Computed values

With r2SCAN with spin–orbit coupling, we obtain for mobile holes (h⁺) in barium scandium oxide Ba3Sc4O9 (space group R-3) a S at carrier concentration 1e+18 cm⁻³ and T = 600 K of 745 μV K⁻¹, a S at carrier concentration 1e+19 cm⁻³ and T = 600 K of 547 μV K⁻¹, a S at carrier concentration 1e+20 cm⁻³ and T = 600 K of 354 μV K⁻¹ and a S at carrier concentration 1e+21 cm⁻³ and T = 600 K of 188 μV K⁻¹.